First-principles data

sinoite (Si2N2O), defect pair of aluminum replacing silicon and a nitrogen antisite on the oxygen site, charge 0, spin 1, about C1 symmetry, nucleus: N with 1 Si at 1.75 Å and 1 Al at 1.88 Å, part of the defect and with the most spin | HSE06 hybrid DFT | spin-up minus spin-down p occupation in the atom's PAW sphere 1.083 electrons
adsorbed manganese cluster of 2 atoms on clean TaC(100), lowest form found, unreacted with the surface | DFT (PBEsol) (remark: the same calculation in r2SCAN+rVV10 missed its lab check) | Eb = [n E_adatom/slab − E_cluster/slab − (n − 1) E_slab]/n 0.56 eV | E_(N−1) + E1 − EN (adsorbed clusters and isolated adatom) 1.12 eV | Eb/n relative to isolated gas-phase atoms (positive = bound) 3.16 eV
one added water molecule (whole or as two hydroxyls) in amorphous Ga-Zn oxide (Ga:Zn = 1:2), at a site beside a void where it rests at charge 0 as two hydroxyls, with O bonded to Ga at 1.92 Å, Zn at 2.00 Å, Zn at 2.19 Å, and O bonded to Ga at 1.86 Å, Zn at 1.95 Å, Fermi level at the conduction band minimum, against water vapour | HSE06 hybrid DFT (remark: a learned potential made the glass; not checked against measurements, and a related check on crystals missed; without dispersion; one site in one model) | formation energy in charge state 0 -1.09 eV
MoBr adsorbed on the Si-terminated Mo3Si(110) surface precovered with 17.7 Si atoms/nm², 1.35 nm² cell | r2SCAN+rVV10//rev-vdW-DF2 (remark: the same calculation in rev-vdW-DF2 missed its lab check on clean surfaces; the surface itself rearranges; an adsorbed state may be short-lived; the search may have missed a lower arrangement of the layer) | formation energy E_f with respect to solid molybdenum and gaseous HBr and H2 -1.41 eV | weakening of adsorption relative to the clean surface (positive if weaker) -0.46 eV
beta-Ga2O3 (C2/m, no. 12), defect pair of aluminum replacing gallium and zinc replacing gallium, charge 0, spin 1/2, on the Ga site with 4 O at a mean 1.84 Å and the Ga site with 6 O at a mean 2.00 Å, about C1 symmetry, nucleus: Ga with 4 O at 1.83 to 1.87 Å, 3.26 Å from the atom with the most spin | HSE06 hybrid DFT (remark: the isotropic part lacks core polarization) | gallium-69 hyperfine parameter along the principal axis of weakest coupling -22.4 MHz | ⁶⁹Ga principal hyperfine coupling constant (second largest in magnitude) -23.8 MHz | gallium-69 hyperfine parameter along the principal axis of strongest coupling -24.3 MHz
SiH2Cl2* → SiHCl2* + H* on TaSi2(10-12), Si-terminated, 7.9 CH3 nm⁻² precoverage, 1.53 nm² cell | RPBE//rev-vdW-DF2 (remark: not checked against measurements; the surface itself rearranges; an adsorbed state may be short-lived; it may split as it lands; the layer rearranges into a higher form than its reference, and a lower one may exist; the layer has a lower arrangement that the search missed) | reaction energy for separately adsorbed reactants and products 0.54 eV
Si (Fd-3m, no. 227), Pb substituting for Si at an undissociated screw dislocation, Burgers vector 1/2⟨110⟩, line along ⟨110⟩, core structure: glide set, reconstructed with a double period, one defect per 15.4 Å of line | HSE06 on r2SCAN geometries (remark: the same calculation in r2SCAN missed its lab check) | binding energy to the dislocation in charge state 0 (positive = attractive) 0.40 eV
monoclinic HfO2, defect pair of indium replacing hafnium and indium replacing hafnium, in its lowest form at each charge | HSE06 hybrid DFT (remark: the pair may not be bound; its two charges lie on unlike sites or axes; not checked against measurements) | defect level E(0/-2) − Ev, hydrostatic strain with ΔV/V₀ = -1.5% 1.325 eV | defect level E(0/-2) − Ev, hydrostatic strain with ΔV/V₀ = +1.5% 1.289 eV | ε(0/-2) − E_VBM at -2% biaxial (001) strain 1.392 eV | ε(0/-2) − E_VBM at +2% biaxial (001) strain 1.273 eV | thermodynamic transition level ε(0/-2) relative to the valence band maximum, uniaxial stress along [100] giving -1% strain 1.335 eV | thermodynamic transition level ε(0/-2) relative to the valence band maximum, uniaxial stress along [100] giving +1% strain 1.274 eV
Ir (Fm-3m, no. 225), cleavage fracture on a (111) plane decorated with Cr_Ir substitutional defects, 3.91 Cr per nm² or 1 per 4 primitive cells of the plane, neutral cell, cut between atomic planes 2.22 Å apart | r2SCAN meta-GGA (remark: not checked against measurements; r2SCAN probably overstates the clean faces' magnetism) | change in the work of rigid separation from the pure host value, per chromium atom 0.33 eV | theoretical cohesive strength for rigid-block separation 42.4 GPa | relative change in cohesive strength (peak traction) vs. the pure crystal -0.2 %
Aurivillius-phase SrBi2Ta2O9 (Cmc21, no. 36), iridium replacing tantalum, in the growth that favours it most, with chemical potentials relative to the elements of -0.71 eV for Ir and -8.93 eV for Ta | r2SCAN with HSE06 band edges (remark: not checked against measurements) | E_form at the VBM (q = -2) 4.98 eV | defect formation energy at mid-gap 0.46 eV
amorphous GaZnO_x (Ga/Zn = 2/1), O atom (bonded to 3 Ga; to 4 Ga without the defect; 3.73 Å from the defect) at interstitial H (charge +1; as a hydroxyl; nearest metals Ga at 2.3 Å, Zn at 2.6 Å, Zn at 2.6 Å, Ga at 3.0 Å and Zn at 3.3 Å) | HSE06 on r2SCAN geometries (remark: such values missed their lab check; a learned potential made the glass) | C_Q (e²qQ/h) of ¹⁷O 5.22 MHz
LaF3(0001), ligand transfer F* + SiHCl3 → Cl* + SiHFCl2, which hands Cl to a top La atom (originally bonded to 9 F), 1.33 nm² cell | rev-vdW-DF2//r2SCAN+rVV10 (remark: not checked against measurements; other bonds change too) | reaction energy from the deepest bound state found to the separated products 0.56 eV
an O dangling bond (backed by two Hf) near the interface of amorphous HfO2 on monolayer MoS2, 1.4 Å into the amorphous HfO2 from interface 2 | TASK (remark: one site in one model; shallow levels aren't counted) | thermodynamically stable charge state for a Fermi energy at the VBM of single-layer MoS2 0.00 e | net charge of the most stable defect state when the Fermi level is aligned with the CBM of the MoS2 monolayer -1 e
vitreous Na2Si2O5, reaction Si-O + HF → Si-F + H-O of one molecule with one Si-O bond, at one 1.67 Å bond picked as typical, with the attacked Si bonded to 4 O, and the leaving O to 2 Si at an angle of 128° to the bond | r2SCAN+rVV10 (remark: barely checked against measurements; a learned potential made the glass; other bonds change too; probably about 0.2 eV too low, to judge by coupled cluster on molecules; the search is unsure in glasses with a metal; the highest of 2 saddles; includes the molecule's move from another atom, where it may react more easily) | barrier height from the molecule's lowest-energy configuration adjacent to the bond 1.63 eV
diamond-cubic Ge (Fd-3m), N on Ge's site next to Sn on Ge's site, in its lowest form at each charge | r2SCAN meta-GGA | minimum principal component of the elastic dipole tensor, charge state +1, Fermi level at the valence band maximum (positive for expansion) -6.2 eV | middle eigenvalue of the elastic dipole tensor, charge state +1, EF at the valence band maximum (positive for lattice expansion) -6.2 eV | largest elastic dipole eigenvalue at charge +1, Fermi energy at the valence-band maximum (positive if the lattice expands) -5.6 eV
Sn(CH3)4 + HBr → Sn(CH3)3Br + CH4 (gas-phase protonolysis) | transition-state theory with Eckart tunneling on PBE0-D3(BJ)//ωB97X-D3(BJ) (remark: the same calculation in ωB97M-V missed its lab check on rates) | log10 k at 100 °C (high-pressure limit, k in cm³ molecule⁻¹ s⁻¹) -21.4 | log10 k at 200 °C (high-pressure limit, k in cm³ molecule⁻¹ s⁻¹) -19.6 | log10 k at 300 °C (high-pressure limit, k in cm³ molecule⁻¹ s⁻¹) -18.4 | log10 k at 400 °C (high-pressure limit, k in cm³ molecule⁻¹ s⁻¹) -17.5
clean Ag(111) single-crystal surface, ordered monolayer of the alkyne C14H26 (R-C≡CH → RCC* + ½ H2, R = dodecyl), 3.97 molecules per nm², 2 per cell | optB88-vdW on rev-vdW-DF2 geometries (remark: not checked against measurements) | reaction energy per molecule relative to the uncoated surface and gas-phase molecules (negative = favorable) -1.37 eV
individual P atom on the (0001) surface of Zn | DFT (PBEsol) (remark: not checked against measurements) | energy change on adsorbing an isolated atom on the surface (negative if bound) -3.584 eV
alpha-quartz SiO2, defect pair of germanium replacing silicon and the sodium interstitial, net spin 0 μB at charge +1 and 1 μB at charge 0, in a metastable form at charge 0 | HSE06 hybrid DFT (remark: one charge is never the lowest (negative U); the carrier changes its orbital on the way; from an extrapolated curve; such barriers missed their lab check, and real ones can be far lower) | Eb,n (classical, CC diagram, q = +1 before capture) 0.06 eV | Marcus barrier for electron capture in charge state +1 0.06 eV | activation barrier for capture of a hole at charge 0, Marcus model 1.26 eV
Ti site occupied by Al in a stack of amorphous ZrO2 between two TiN(001) contacts with an extra 5.2 O per nm², in the electrode's outer plane at interface 1, at a site bonded to 5 N + 1 O, 8.6×10¹³ per cm² | DFT (PBEsol) (remark: one site in one model; not checked against measurements) | E_f(EF = electrode Fermi level) vs. fcc Al and hcp Ti 1.65 eV
reaction Hf(cyclo[CCHCHCHCH])Cl* → Hf(cyclo[CCHCHCHCH])* + Cl* on Hf/N-terminated HfN(100) | optB88-vdW//rev-vdW-DF2 (remark: this method puts whole depositions too far uphill) | reaction energy for separately adsorbed reactants and products 0.90 eV
diamond (C), substitutional zirconium impurity, net spin 0 μB at charge 0 and 1 μB at charge -1 | HSE06 hybrid DFT | configuration-coordinate difference ΔQ between the q = 0 and q = -1 equilibrium geometries 4.53 amu^½ Å | maximum displacement of any atom between the q = 0 and q = -1 geometries 0.44 Å
amorphous In-Zn oxide (In:Zn = 1:5), O atom (neighbours Zn at 1.98 Å (which has 4 O), In at 2.05 Å (4 O), In at 2.07 Å (5 O); 2.35 Å from the defect) at an O vacancy (charge +2; the missing O was bonded to 2 In and 2 Zn; nearest metals In at 2.4 Å, In at 2.5 Å, Zn at 2.6 Å, Zn at 2.6 Å and Zn at 3.4 Å) | r2SCAN with half a core hole (remark: such values missed their lab check; a learned potential made the glass) | oxygen K-edge absorption threshold shift ΔE relative to the same atom in the absence of the defect 0.02 eV | ΔE_centroid (O K-edge XAS, relative to the same atom without the defect) -0.14 eV
zinc-blende Si0.5Ge0.5 (F-43m, no. 216), palladium replacing silicon, an ordered alloy, charge +1, spin 1/2, about C3v symmetry, nucleus: Ge with 4 Si at 2.40 to 2.41 Å, 7.96 Å from the atom with the most spin, mean of 3 alike | DD-PBE0 on HSE06 geometries (remark: sensitive to the k-mesh; the isotropic part lacks core polarization) | ⁷³Ge Fermi contact hyperfine interaction -3.02 MHz | uniaxial part (A∥ − A_iso)/2 of the Ge-73 hyperfine tensor -0.75 MHz
2H-MoS2 (P63/mmc, no. 194), chlorine replacing sulfur, net spin 0 μB at charge +1 and 1 μB at charge 0 | r2SCAN meta-GGA (remark: from an extrapolated curve; such values missed their lab check) | Franck–Condon energy EFC in final charge state 0, from the ground-state geometry of initial charge state +1 0.10 eV | Huang-Rhys parameter for charge state 0, from the relaxed geometry of charge state +1 5.6
TS2 (Ge–O hydrolysis by H2O, GeO model cluster Ge(OH)-OGeOH, aqueous phase), 3 further explicit waters, in pure water, associative path; at this point: 3 H transfers | B3LYP-D4/C-PCM | d(Ge–O) for the bond to the leaving group 1.953 Å | magnitude of the imaginary vibrational frequency 288 1/cm
OsAl (Pm-3m), Sn on Os's site | PBEsol on r2SCAN geometries (remark: not checked against measurements) | Sn impurity formation energy, referenced to bulk Sn and bulk Os 1.23 eV
θ-TaN(0001), with a full layer of NH in the places of the next N, O atom (in ClMoO2; bonded to Mo; accepting 2 H bonds from N; one of 2 alike) of the adsorbed product of the step N-H* + MoO2Cl2 → N-MoO2Cl* + HCl, coverage 1.12 per nm² | RPBE ΔSCF on r2SCAN+rVV10 geometries (remark: its lab check passed, but had no case like this; an idealized termination; the program warned about the relaxation's electronic state; the slab is probably too thin, so it may be 0.4 eV off; the product may have lower forms) | binding energy of the O 1s photoemission line (zero at the Fermi level, calibrated using one measured line) 529.87 eV
rock-salt MgO, platinum replacing magnesium, charge -1, spin 1/2, about D4h symmetry, nucleus: O with 5 Mg at 1.89 to 2.08 Å, 2.45 Å from the atom with the most spin, mean of 2 alike | PBEsol on HSE06 geometries | ¹⁷O isotropic hyperfine coupling constant 13.7 MHz | anisotropic ¹⁷O hyperfine coupling constant b (A∥ = a + 2b) 0.88 MHz | ¹⁷O quadrupole coupling constant 0.82 MHz | Voronoi atomic spin population ρ -0.012 electrons
Ru (P63/mmc, no. 194), atomic bromine adsorbed on the (0001) surface, unreconstructed, with the A step (close-packed, with a square microfacet), on the vicinal (01-19) surface with terraces 10.5 Å wide on average, between A and B steps in turn, one Br per 8.1 Å of step, with Br at the step, in an hcp hollow, bonded to 2 Ru of the step's edge and 1 Ru of the terrace | DFT (PBEsol) | vertical distance above the unrelaxed step edge 1.94 Å | lateral distance from the unrelaxed step edge (positive towards the lower terrace) -0.61 Å | nearest Br–Ru separation 2.54 Å
amorphous In-Ga-Zn oxide (In:Ga:Zn = 3:1:2), O atom (of a hydroxyl; neighbours In at 2.08 Å (which has 6 O), In at 2.13 Å (6 O), Zn at 2.15 Å (5 O); H at 1.005 Å; 1.01 Å from the defect) at interstitial H (charge +1; as a hydroxyl; nearest metals In at 2.5 Å, Ga at 2.5 Å, In at 2.6 Å, In at 2.7 Å and Zn at 2.8 Å), 1 eV broadening, energy scale calibrated to ZnO's measured peak | r2SCAN with half a core hole (remark: such values missed their lab check; a learned potential made the glass) | leading-edge position of the O K-edge XAS at σ_abs = 0.25 Mb 533.12 eV | spectral centroid Ec of the oxygen K-edge absorption in the range 528 to 548 eV 540.37 eV | energy of the 1st of 3 peaks in the oxygen K-edge X-ray absorption spectrum 534.3 eV | hν at the 2nd of 3 O K-edge absorption maxima 540.2 eV | position of the 3rd of 3 oxygen K-edge X-ray absorption peaks 542.1 eV
amorphous In-Ga oxide (In:Ga = 1:1), 10 O atoms (those within 4 Å of the defect) at interstitial H (charge -1; as H on metal; nearest metals Ga at 1.5 Å, In at 2.0 Å, In at 2.8 Å, Ga at 3.1 Å and In at 3.5 Å) | r2SCAN meta-GGA (remark: not checked against measurements; a learned potential made the glass; usually not the lowest form at this charge; without the cell's charged background, about 0.2 eV higher per unit of positive charge) | mean initial-state ΔEB(O 1s) relative to the same atoms with no defect -0.13 eV